Computed values

Q: What does HSE06+BSE give for tetragonal MgSeO4 in I-4, #82?
A: The lowest direct exciton binding energy is 3.064 eV, the energy of the lowest optically active exciton is 4.535 eV and the refractive index n at 589 nm with electron-hole interaction is 1.560.

Q: What does HSE06+BSE give for NaSr2O6I in R-3?
A: The lowest direct exciton binding energy is 1.604 eV and the refractive index n at 589 nm with electron-hole interaction is 1.882.

Q: What does HSE06+BSE give for monoclinic SrO2 in C2/c, #15 (under biaxial strain of -1.5% in the (001) plane)?
A: The lowest direct exciton binding energy is 2.464 eV, the energy of the lowest optically active exciton is 4.697 eV and the refractive index n at 589 nm with electron-hole interaction is 1.839.

Q: What does HSE06+BSE give for trigonal ZrCs2Cl6 in P-3m1, #164 (+1.5% uniaxial strain parallel to [1-100])?
A: The lowest direct exciton binding energy is 2.016 eV, the energy of the lowest optically active exciton is 3.580 eV and the refractive index n at 589 nm with electron-hole interaction is 1.882.

Task: estimate the HSE06+BSE result for ZrGeO4 in C2221.
Answer: lowest direct exciton binding energy 1.437 eV, energy of the lowest optically active exciton 5.265 eV and refractive index n at 589 nm with electron-hole interaction 1.662

Q: What does HSE06+BSE give for Sr2SCl2 in R-3m?
A: The lowest direct exciton binding energy is 1.019 eV, the energy of the lowest optically active exciton is 4.258 eV and the refractive index n at 589 nm with electron-hole interaction is 1.995.

Task: estimate the HSE06+BSE result for anatase-type ZrO2 (under 12 GPa).
Answer: lowest direct exciton binding energy 0.537 eV and refractive index n at 589 nm with electron-hole interaction 2.145
Measurements on ZrO2 (phase not stated) at ambient pressure find a refractive index of 2.13.

Q: What does HSE06+BSE give for rhombohedral Na5H4F in R-3m, #166?
A: The lowest direct exciton binding energy is 0.958 eV, the energy of the lowest optically active exciton is 4.771 eV and the refractive index n at 589 nm with electron-hole interaction is 1.874.

Q: What does HSE06+BSE give for tetragonal HfRb2Br6 in I4/m, #87?
A: The lowest direct exciton binding energy is 1.276 eV, the energy of the lowest optically active exciton is 3.501 eV and the refractive index n at 589 nm with electron-hole interaction is 2.087.

Task: estimate the HSE06+BSE result for trigonal Na3HF2 in P-3m1, #164.
Answer: lowest direct exciton binding energy 1.925 eV, energy of the lowest optically active exciton 4.641 eV and refractive index n at 589 nm with electron-hole interaction 1.654

Q: What does HSE06+BSE give for COS in R3m?
A: The lowest direct exciton binding energy is 4.186 eV and the energy of the lowest optically active exciton is 4.902 eV.

Task: estimate the G0W0+BSE result for ZnO2 in Pa-3 (-0.5% biaxial strain in the (110) plane).
Answer: lowest direct exciton binding energy 1.239 eV and refractive index n at 589 nm with electron-hole interaction 1.831

Task: estimate the HSE06+BSE result for CsTlHfF6 in P312.
Answer: lowest direct exciton binding energy 1.797 eV, energy of the lowest optically active exciton 4.673 eV and refractive index n at 589 nm with electron-hole interaction 1.646

Task: estimate the HSE06+BSE result for tetragonal AlNaS2 in I-42d, #122 (same cell size and shape as AgAlS2).
Answer: lowest direct exciton binding energy 0.575 eV, energy of the lowest optically active exciton 4.736 eV and refractive index n at 589 nm with electron-hole interaction 2.125

Task: estimate the G0W0+BSE result for zircon-type VScO4 in I4_1/amd, #141.
Answer: lowest direct exciton binding energy 0.782 eV and refractive index n at 589 nm with electron-hole interaction 2.195

Task: estimate the G0W0+BSE result for rhombohedral TlCs3F4 in R3m, #160 (under biaxial strain of -1% in the (0001) plane).
Answer: lowest direct exciton binding energy 1.584 eV, energy of the lowest optically active exciton 5.701 eV and refractive index n at 589 nm with electron-hole interaction 1.668

Q: What does G0W0+BSE give for Cs2NaAlF6 in Fm-3m?
A: The lowest direct exciton binding energy is 1.332 eV, the energy of the lowest optically active exciton is 9.305 eV and the refractive index n at 589 nm with electron-hole interaction is 1.522.

Task: estimate the HSE06+BSE result for AlVO4 in Cmcm.
Answer: lowest direct exciton binding energy 1.242 eV, energy of the lowest optically active exciton 3.616 eV and refractive index n at 589 nm with electron-hole interaction 2.124

Task: estimate the HSE06+BSE result for RbYLuF7 in Amm2 (remark: doubtful).
Answer: lowest direct exciton binding energy 3.882 eV, energy of the lowest optically active exciton 5.413 eV and refractive index n at 589 nm with electron-hole interaction 1.543

Task: estimate the HSE06+BSE result for orthorhombic ordered Cs0.25K0.75Cl in Cmmm, #65 (ε_biax = +4.5% in the (010) plane, all other strains zero).
Answer: lowest direct exciton binding energy 1.228 eV, energy of the lowest optically active exciton 4.707 eV and refractive index n at 589 nm with electron-hole interaction 1.676

Q: What does HSE06+BSE give for monoclinic ordered ZrTa0.5Nb0.5O4F in P2, #3?
A: The lowest direct exciton binding energy is 0.952 eV and the refractive index n at 589 nm with electron-hole interaction is 2.158.

Q: What does G0W0+BSE give for montroydite (HgO) (ε_biax = +2% in the (001) plane, all other strains zero)?
A: The lowest direct exciton binding energy is 0.580 eV.

Q: What does HSE06+BSE give for SrZrF6 in P312?
A: The lowest direct exciton binding energy is 3.822 eV, the energy of the lowest optically active exciton is 6.295 eV and the refractive index n at 589 nm with electron-hole interaction is 1.508.

Q: What does HSE06+BSE give for ScAl2N3 in P3m1 (at 12 GPa)?
A: The lowest direct exciton binding energy is 0.476 eV, the energy of the lowest optically active exciton is 3.876 eV and the refractive index n at 589 nm with electron-hole interaction is 2.451.